DFT results

r2SCAN predicts that tetragonal F4Hf has a rms displacement at 298 K (Hf, c) of 0.058 Å, a rms displacement at 298 K (Hf, perpendicular to c) of 0.056 Å, a rms displacement at 298 K (F, c) of 0.096 Å and a rms displacement at 298 K (F, perpendicular to c) of 0.089 Å.
r2SCAN predicts that LiO12P4Y (#15) has a rms displacement at 298 K (P, a) of 0.072 Å, a rms displacement at 298 K (P, b) of 0.076 Å, a rms displacement at 298 K (P, c) of 0.079 Å, a rms displacement at 298 K (O, a) of 0.099 Å, a rms displacement at 298 K (O, b) of 0.098 Å and a rms displacement at 298 K (O, c) of 0.100 Å.
r2SCAN predicts that InNaO8W2 (#13) has a rms displacement at 298 K (W, a) of 0.073 Å, a rms displacement at 298 K (W, b) of 0.068 Å, a rms displacement at 298 K (W, c) of 0.062 Å, a rms displacement at 298 K (O, a) of 0.089 Å, a rms displacement at 298 K (O, b) of 0.090 Å and a rms displacement at 298 K (O, c) of 0.087 Å.
r2SCAN+rVV10 predicts that B2Ba2S6Sr (#12) has a rms displacement at 298 K (B, a) of 0.099 Å, a rms displacement at 298 K (B, b) of 0.106 Å, a rms displacement at 298 K (B, c) of 0.112 Å, a rms displacement at 298 K (S, a) of 0.118 Å, a rms displacement at 298 K (S, b) of 0.124 Å and a rms displacement at 298 K (S, c) of 0.149 Å.
r2SCAN predicts that CaZn2As2 (P-3m1) has a rms displacement at 298 K (Ca, c) of 0.100 Å, a rms displacement at 298 K (Ca, perpendicular to c) of 0.098 Å, a rms displacement at 298 K (Zn, c) of 0.110 Å, a rms displacement at 298 K (Zn, perpendicular to c) of 0.102 Å, a rms displacement at 298 K (As, c) of 0.089 Å and a rms displacement at 298 K (As, perpendicular to c) of 0.084 Å.
r2SCAN predicts that Lu3(SeO3)4F (P63) has a rms displacement at 298 K (Lu, c) of 0.074 Å, a rms displacement at 298 K (Lu, perpendicular to c) of 0.092 Å, a rms displacement at 298 K (Se, c) of 0.089 Å, a rms displacement at 298 K (Se, perpendicular to c) of 0.089 Å, a rms displacement at 298 K (O, c) of 0.104 Å and a rms displacement at 298 K (O, perpendicular to c) of 0.118 Å.
r2SCAN gives SrSc2S4 (Pnma) a rms displacement at 298 K (S, a) of 0.086 Å, a rms displacement at 298 K (S, b) of 0.082 Å and a rms displacement at 298 K (S, c) of 0.086 Å.
r2SCAN+rVV10 gives CuAu-ordered In0.5Ga0.5Sb (#115) a rms displacement at 298 K (In, c) of 0.116 Å, a rms displacement at 298 K (In, perpendicular to c) of 0.120 Å, a rms displacement at 298 K (Ga, c) of 0.117 Å, a rms displacement at 298 K (Ga, perpendicular to c) of 0.115 Å, a rms displacement at 298 K (Sb, c) of 0.107 Å and a rms displacement at 298 K (Sb, perpendicular to c) of 0.108 Å.